WC predicts that TiSiP in P4/nmm (+1.5% uniaxial strain along [110]) has an average DOS within approximately ±0.2 eV of the Fermi level of 0.368 states/eV per atom.

PET-OMAD-S (machine-learned potential) predicts that TaCu6Al5 in No. 65 (+2.4% biaxial strain in the (001) plane) has an elastic strain energy of 5.192 meV atom⁻¹ and a ⟨σ∥⟩ (tension positive) of 2.644 GPa.

LDA predicts that LiCuN in No. 31 (remark: doubtful: it includes the strain energy of another functional's geometry) has an E_form of -0.1 eV atom⁻¹.

PET-OMAD-S (machine-learned potential) gives SrAgGe3 in No. 107 a single-crystal elastic constant C44 of 27.65 GPa, a Voigt-Reuss-Hill Poisson ratio ν_VRH of 0.351, an aggregate compressional wave velocity VP of 3.765 km s⁻¹, a transverse sound velocity vt of the polycrystalline aggregate of 1.803 km s⁻¹ and a Debye temperature from elastic constants of 217.3 K.

HSE06 predicts that Co4PdFe in No. 25 (remark: doubtful: it includes the strain energy of another functional's geometry) has an E_form of -0.1 eV atom⁻¹.

optB88-vdW gives tantalum disulfide in No. 42 (started as Cmm2) an E_form of -1.3 eV atom⁻¹. In experiments on TaS2 (phase not stated), the formation enthalpy is -354 kJ/mol (298.15 K).

PET-OMAD-S (machine-learned potential) gives WTi2Si2C5 in R3m (remark: without LO-TO splitting) a highest phonon wavenumber at q = 0 (without LO–TO splitting) of 790 1/cm.

PET-OMat-S (machine-learned potential) predicts that AuInGeSe4 in No. 82 (remark: without LO-TO splitting) has a highest phonon wavenumber at q = 0 (without LO–TO splitting) of 255 1/cm.